Computed values

Formula & Symmetry & Functional & Result \\
\hline
chalcopyrite CuGaTe2 & I-42d & r2SCAN+rVV10 & percentage change in lattice constant a for a volume change of 1% 0.34; percent change in lattice parameter c per 1% change in volume 0.33 \\
Fe2P-type Pt2Ge & P-62m & r2SCAN meta-GGA & percentage change in lattice constant a for a volume change of 1% 0.26; percent change in lattice parameter c per 1% change in volume 0.47 \\
β-RuP4 & P-1 & r2SCAN meta-GGA & percentage change in lattice constant a for a volume change of 1% 0.34; percentage b-axis strain at 1% volumetric strain 0.33; percent change in lattice parameter c per 1% change in volume 0.34 \\
YSc5N6 & C2/m & r2SCAN meta-GGA & percentage change in lattice constant a for a volume change of 1% 0.33; percentage b-axis strain at 1% volumetric strain 0.34; percent change in lattice parameter c per 1% change in volume 0.33 \\